Computed values

formula & space group & case & functional & remark & result & experiment \\
\hline
LaAlGe & P-6m2 & on the lattice of LaGaGe & DFT (PBE) & doubtful & average DOS within approximately ±0.2 eV of the Fermi level 0.218 states/eV per atom & - \\
WSe2 & - & sheet & PBE0@PBE & - & ionization potential 5.67 eV & - \\
CaBaHf₂O₆ & Amm2, #38 & - & SevenNet-l3i5 (machine-learned potential) & - & softest optical mode frequency at q = 0 (negative if unstable) 19.22 cm-1 & - \\
NbW₃S₈ & P-6m2, #187 & - & GFN1-xTB (tight binding) & - & mean atomic volume 16.9 Å3/atom & - \\
GeS & - & atomically thin sheet, ε_biax = -2% in plane & MACE-MPA-0 (machine-learned potential) & without LO-TO splitting & highest optical phonon frequency at Γ 300 cm-1 & - \\
NaLiAl2O4 & Pc & +2% biaxial strain in the (100) plane & DFT (PBE) & - & longest Al bond length in the first coordination shell 1.819 Å; lattice strain Δd/d0 of the (100) planes -0.984 % & - \\
rutile HfO₂ & - & ε_[100] = -1%, uniaxial & DFT (PBEsol) & - & softest optical mode frequency at q = 0 (negative if unstable) 96.14 cm-1; mean electronic dielectric constant ε∞ 4.727; n∞ (orientational average) 2.174 & unstrained HfO2 (phase not stated): electronic permittivity 4 (refractive index squared), refractive index 2.08 (at 600 nm, 298 K) \\
Cs₂PbBrI₅ & I4mm, #107 & - & DFT (PBE) & doubtful: it includes the strain energy of another functional's geometry & formation enthalpy -1.01 eV atom⁻¹ & - \\
ZrNbN₂ & P4/mmm, #123 & +0.5% (001) biaxial strain & DFT (PBEsol) & - & cell parameter a 3.172 Å; c lattice constant 4.453 Å; volumetric mass density 7.861 g/cm3; mean nearest-neighbor separation 2.226 Å; d_min(Zr–first shell) 2.226 Å; longest Zr bond length in the first coordination shell 2.243 Å & - \\
ScNbNi₂ & Pm, #6 & ε_[001] = -1.5%, uniaxial & DFT (PBE) & - & cell parameter a 3.062 Å; cell length b 4.152 Å; c lattice constant 5.009 Å; volumetric mass density 6.907 g/cm3; mean nearest-neighbor separation 2.598 Å; d_min(Ni–first shell) 2.590 Å & - \\
galena (PbS) & Fm-3m, #225 & - & GW (G0W0@PBE) & - & calculated band gap Eg 0.76 eV & band gap 0.41 eV (cubic, 298 K) \\
Zr₄AlGe & P-6m2, #187 & - & PET-OMAD-S (machine-learned potential) & - & formation enthalpy -0.52 eV atom⁻¹ & - \\